Ge5Si (Cm), neutral Ge interstitial, under +1% of biaxial strain in the (001) plane, 30-atom cell, Si-rich by SCAN -> formation energy E<sub>f</sub> 3.8 eV
InAlO<sub>3</sub> (No. 12), neutral indium-on-aluminum antisite, pure-element reservoirs, 30-atom supercell by GGA-PBE (remark: doubtful: it includes the strain energy of another functional's geometry) -> formation energy E<sub>f</sub> 4.4 eV